Within HSE06-D3(BJ)//r²SCAN+rVV10 with a ωB97M-V cluster correction, the etch step (*O)2SiF2 + H2O(g) → (*O)SiF2(OH) + *OH (H2O breaking the Si-O back bond; once the site has reacted with 1 HF) on α-cristobalite SiO2(101) with 4.9 F per nm² (1.63 nm² cell) (remark: not checked against measurements) is found to have an adsorption energy before reaction (negative if bound) of -0.23 eV and a reaction energy (from the separated reactants to the product) of 0.01 eV.

Within HSE06-D3(BJ)//r²SCAN+rVV10, the etch step (*Ge)2(*SiH)SiF + HF(g) → (*Ge)(*SiH)SiF2 + *GeH (HF breaking the Si-Ge back bond; Ge in place of two of the site's Si neighbours) on Si(100)-(2×1), with one H on each dimer atom (1.18 nm² cell) (remark: not checked against measurements) is found to have an adsorption energy before reaction (negative if bound) of -0.32 eV and a reaction energy (from the separated reactants to the product) of -0.53 eV.